DFT results

| compound | symmetry | theory | wavenumber of the lowest-lying optical phonon at the Brillouin zone centre (negative if imaginary) [1/cm] |
|---|---|---|---|
| CdCaCs2P2 | P-4m2 | N12 | 52.32 |